Calculations on dissociative electron capture by gaseous GeF2Cl to give GeFCl + F⁻ with r²SCAN-D4//ωB97X-D3(BJ) (remark: not checked against measurements) yield a thermochemical threshold energy at 0 K of -0.06 eV.

Calculations on the initial uptake of (2,4-dimethylpentadienyl)(ethylcyclopentadienyl)ruthenium after the inhibitor butylphosphonic acid (100 Pa; a layer with a one-molecule gap in each cell wherever it stays) on bare TiN(100) versus amorphous SiO2 with 4.1 OH per nm² (precursor at 10 Pa) with transition-state theory on rev-vdW-DF2//r²SCAN+rVV10 (no better than guessing on published processes) (remark: this method missed its lab check on sticking probabilities; first steps on ideal surfaces, not a film's selectivity; one patch of a glass that a learned potential made; the slab has a lower form; this approach missed its lab check on selectivity; uptake on SiO2 is rough; uptake on TiN(100) may be too low) yield a log10 of the uptake rate on TiN(100) over that on SiO2 (150 °C) of -45.3, a log10 of the uptake rate on TiN(100) over that on SiO2 (250 °C) of -37.0 and a log10 of the uptake rate on TiN(100) over that on SiO2 (350 °C) of -31.2.

Calculations on gaseous Re(OMe) (name: methoxorhenium) with PBE0-D3(BJ)//ωB97X-D3(BJ) (remark: not checked against measurements) yield a vertical ionization energy of 7.10 eV, an adiabatic ionization energy of 7.05 eV, a vertical electron affinity of 0.67 eV, an adiabatic electron affinity of 0.91 eV and an anion vertical detachment energy of 1.11 eV.

With rev-vdW-DF2, we obtain for Al(N(CH3)2)I adsorbed on Al-terminated θ-CuAl2(001) a shortest bond from adsorbate Al to surface Al of 2.58 Å, a shortest bond from adsorbate N to surface Al of 2.01 Å, a Al-N bond length within the adsorbate of 1.97 Å, a C-N bond length within the adsorbate of 1.49 Å and a Al-I bond length within the adsorbate of 2.54 Å.